We ran optPBE-vdW on a (11-20)-oriented LiSnS2 surface [R-3m] (9.4 Å thick) and found that its calculated band gap is 0.00 eV.
We ran r²SCAN on a (0 0 1)-oriented V3Zn2N surface [P4_132] (9.7 Å thick) and found that its calculated band gap is 0.00 eV.
We ran r²SCAN+D3(BJ) on a two-dimensional structure of Cu2MoCl6 [R3] (2-layer stack) and found that its DOS near E_F (about ±0.2 eV) is 0.559 states/eV per atom, its spin polarisation in the vicinity of the Fermi level is 99.99 % and its maximum site-projected spin moment is 1.812 μB.
When a two-dimensional structure of NaAlP2Se6 [C2] (thickness 1 layer) is calculated with LDA, the IP is 6.27 eV.
When La2Si2O7 [P4_32_12] is calculated with PBEsol, the Voigt–Reuss–Hill shear modulus is 33.54 GPa, the Young's modulus E in the Hill approximation is 92.21 GPa, the C11 is 212.0 GPa, the C12 is 110.6 GPa, the C13 is 60.98 GPa and the C33 is 219.7 GPa.
When Na2AgCl3 [I4/mmm] is calculated with PBEsol, the E_f is -1.38 eV/atom.
When a (1 1 0)-oriented HfTa4C5 surface [I4/mmm] (8.9 Å thick) is calculated with GAM, the DOS near E_F (about ±0.2 eV) is 0.265 states/eV per atom.
When BaSrIn4P4 [P2/m] is calculated with PBEsol, the cell volume per atom is 26.5 Å^3/atom.
When neutral V_Ti in TiMoPd6 [Pmm2] (supercell size: 32 atoms) is calculated with r²SCAN, the DOS near E_F (about ±0.4 eV) is 0.678 states/eV per atom.
We ran PBEsol on V2Cr2Al5 [Immm] and found that its magnetic moment is 0.20 Bohr magnetons per atom.
When MgAl2O4 [I4_1/amd] is calculated with DD-r²SCANH, the calculated largest energy gap near the Fermi level is 9.134 eV and the calculated gap between the highest occupied and lowest unoccupied levels is 9.134 eV.
We ran LDA on Al_Ga (next to 2 As and 2 Sb) in Ga4AsSb3 [P-4m2] (substituted fraction x = 1/16) (remark: doubtful: it includes the strain energy of another functional's geometry) and found that its substitution energy is -0.19 eV.